At the hybrid DFT (HSE06) level, Cu2ZnSiSe4 (copper zinc silicon selenide) (space group Pmn21) shows a heat of formation of -0.55 eV per atom.